Simulation summary

Within HSE, a Si dangling bond (backed by two Si and one O) near the interface of HfO2/SiO2 on Si(001) (0.5 Å into the Si from interface 4, the lower (001) face of Si against SiO2, total charge 0, reaction: Si-H + NH3 → Si-NH2 + H2) (remark: one path at one site in one model; the products have a lower arrangement; not checked against measurements) is found to have an energy of the final state relative to the neutral passivated site alone and NH3 in the gas of 0.35 eV.
Within RPBE, a Si dangling bond (backed by three Si, a model of the Pb1 centre) near the interface of SiO<sub>2</sub> on a Si(001) substrate (0.6 Å into the Si from interface 2, total charge 0, reaction: Si-H + NH3 → Si-NH2 + H2) (remark: one path at one site in one model; an end point may not be fully relaxed; not checked against measurements) is found to have an energy of the final state relative to the neutral passivated site alone and NH3 in the gas of 0.96 eV.
a Si dangling bond (three O back bonds) near the interface of SiO<sub>2</sub> with the polar faces of 4H-SiC (4.6 Å into the amorphous SiO2 from interface 1, the Si face, (0001), of 4H-SiC against SiO2, total charge 0, reaction: Si-H + NH3 → Si-NH2 + H2) was studied in HSE (remark: one path at one site in one model; an end point may not be fully relaxed; not checked against measurements), where its energy of the final state relative to the neutral passivated site alone and NH3 in the gas equals -0.24 eV.